Calculated properties

| crystal | space group | system | method | remark | result | experimental value |
|---|---|---|---|---|---|---|
| Al$_2$In$_4$P$_3$Sb$_3$ | Cm | - | DFT (LDA) | - | enthalpy of formation -0.2 eV atom⁻¹ | - |
| rock salt hafnium nitride | - | - | DFT (LDA) | - | bulk elastic modulus 307 GPa | bulk modulus = 260 GPa |
| Zn$_3$SeTe$_2$ | I$\bar{4}$m2 | - | Stillinger-Weber (force field) | - | lowest ω$_{opt}$(Γ) (< 0 if imaginary) 74.02 cm-1 | - |
| GaCsF$_4$ | I$\bar{4}$m2 | - | PET-MAD-S 1.6 (machine-learned potential) | - | enthalpy of formation -2.9 eV atom⁻¹ | - |
| Mg$_3$SSe$_2$ | Imm2 | - | DFT-PBE | without LO-TO splitting | highest Γ-point phonon frequency 320 cm-1 | - |
| La2Cl3I3 | Amm2 | - | PBE+D3(BJ) | - | Voigt–Reuss–Hill shear modulus 14.32 GPa; modulus of elasticity (Hill average) 36.31 GPa | - |
| Si5Ge3 | P-43m | at 1.5 GPa | GFN1-xTB (tight binding) | - | computed band gap 0.2 eV | - |
| PbGe$_2$S$_3$ | P$\bar{3}$m1 | - | DFT-r2SCAN | - | enthalpy of formation -0.3 eV atom⁻¹ | - |